## trigonal Bi2Te3 in P-3m1
r2SCAN with spin-orbit coupling results
inversion energy by r2SCAN (negative if inverted): -0.06 eV